DFT results

Q: What does PBEsol ΔSCF on r²SCAN+rVV10 geometries give for an O atom (in C3H11AlNO3; bonded to H and O; accepting an H bond from O) of the adsorbed product of the step O-AlH2(NMe3)* + O3 → O-AlH(NMe3)(OOOH)* (earlier: AlH3(NMe3) binds at O-H and loses H as H2) on α-cristobalite SiO2(101) with 4.9 single silanols per nm² (coverage 0.61 per nm²) (remark: its lab check passed, but had no case like this; the product may have lower forms; less sure, as electrons probably drifted into a level that the hole pulls down)?
A: The O 1s core-level binding energy (CLBE, from the surface's pre-adsorption vacuum level, aligned to one measured peak) is 540.43 eV and the O 1s core-level shift with respect to the substrate line is 2.49 eV.